{"compound": "rutile GeO2", "space_group": "P42/mnm", "system": "Al(Ge)–Al(Ge) complex, charge -1, spin 1/2, about Cs symmetry, nucleus: O with 2 Ge at 1.85 to 1.88 Å and 1 Al at 1.88 Å, 2.65 Å from the atom with the most spin, mean of 2 alike", "method": "PBEsol on HSE06 geometries", "isotropic ¹⁷O hyperfine coupling a [MHz]": -2.05, "axial ¹⁷O hyperfine coupling b (A∥ = a + 2b) [MHz]": -6.38, "quadrupole coupling eQVzz/h of ¹⁷O [MHz]": 5.86, "net spin on the atom (in its Voronoi cell) [electrons]": 0.038}
{"compound": "XeF2 adsorbed on GaN(0001), with OH on three in four of the top Ga atoms and H2O on the rest", "system": "coverage 0.95 per nm², reacted: split into Xe (unbound) and 2 × F (on Ga), 2 Xe-F bonds opened", "method": "HSE06-D3//r²SCAN+rVV10", "remark": "not checked against measurements; the slab has an unscreened polarization field; the surface is metastable, as it has a lower form; other products may be lower", "reactive adsorption energy from the gas (negative if exothermic) [eV]": 0.76}
{"compound": "clean Ru(0001)", "system": "C atom (in C14H17Ru; bonded to H, 2 C and Ru; one of 5 alike) of the adsorbed product of the step Ru(EtCp)2 → C14H17Ru* + H* (Ru(EtCp)2 dissociates at a C-H bond of an ethyl's CH3), coverage 0.99 × 10¹⁴ cm⁻²", "method": "RPBE ΔSCF on r²SCAN+rVV10 geometries", "remark": "not checked against measurements; the product may have lower forms; the hole is probably overscreened in this small cell; a charge-transfer final state, so the main line may lie higher", "core-level C 1s binding-energy shift (relative to C bonded to H, 2 C and Ru in gaseous Ru(EtCp)2, the lower in binding energy of 2 such, after adding the adsorbate-free surface's work function) [eV]": 0.47}
{"compound": "2H-phase MoTe2 (P63/mmc) with 1% I-for-Te substitution (dopant concentration 2.6×10²⁰ cm⁻³)", "system": "bulk layered structure, periodically repeated neutral impurities, r2SCAN+rVV10 lattice of the pure host, spin-orbit coupling not included", "method": "LAK on r²SCAN+rVV10 geometries", "remark": "the same calculation in HSE06 missed its lab check; the sampled k-points may miss some valleys", "optical effective mass (undoped host with as many electrons in jellium) [m_e]": 0.571, "unscreened plasma energy (undoped host with as many electrons in jellium) [eV]": 0.792}
{"compound": "the aqueous equilibrium [Ce(H2O)8]³⁺ + C4H5NO4²⁻ ⇌ [Ce(C4H5NO4)(H2O)6]⁺ + 2 H2O", "system": "ligand, in any protonation state: iminodiacetate", "method": "r²SCAN-D4/SMD//B3LYP-D4 with 12 explicit outer waters", "remark": "the same calculation in ωB97M-V/SMD missed its lab check; the method's mean absolute error on like measurements is 2.9 log units; a structure keeps a stray imaginary mode; Ce's f orbital was held fixed, which can move it by several kJ/mol", "log10 of the binding constant at 25 °C": 9.5}
{"compound": "monoclinic ZrO2", "space_group": "P21/c", "system": "Ti on Zr's site next to Y on Zr's site, charge 0, spin 1/2, about C1 symmetry, nucleus: Zr with 7 O at 2.01 to 2.35 Å, 2.19 Å from the atom with the most spin", "method": "HSE06 hybrid DFT", "remark": "a lower, rearranged state exists; the isotropic part is numerically unsure by about 3 MHz; the isotropic part lacks core polarization", "isotropic ⁹¹Zr hyperfine coupling a [MHz]": 11.9}
{"compound": "Hf0.5Zr0.5O2 (polar orthorhombic, No. 29) doped with Y and W on 6.25% and 3.12% of the cation sites respectively", "system": "zero stress, single Zr15Hf14Y2WO64 SQS, single domain, axis 1 ∥ long axis, axis 3 ∥ P (fluorite reference)", "method": "HSE06 hybrid DFT", "remark": "not checked against measurements", "elastic constant C11 [GPa]": 329, "elastic constant C22 [GPa]": 393, "elastic constant C33 [GPa]": 390, "elastic constant C23 [GPa]": 126, "elastic constant C13 [GPa]": 95, "elastic constant C12 [GPa]": 124}
{"compound": "amorphous In-Ga-Zn oxide (In:Ga:Zn = 5:1:6)", "system": "In atom (bonded to 5 O; 3.73 Å from the defect) at an O vacancy holding one H (charge +1; as H on metal; the missing O was bonded to 2 In and 2 Zn; nearest metals Zn at 1.7 Å, In at 2.0 Å, In at 2.6 Å, Zn at 2.8 Å and Zn at 3.0 Å)", "method": "LAK on r²SCAN geometries", "remark": "such values missed their lab check, which had only other elements; a learned potential made the glass", "quadrupole coupling C_Q of ¹¹⁵In [MHz]": 83}